| crystal | space group | theory | calculated widest DOS gap near the Fermi level EF [eV] | calculated highest occupied to lowest unoccupied eigenvalue gap [eV] |
|---|---|---|---|---|
| Hf3SSe5 | P3m1 | PBE0 | 1.621 | 1.621 |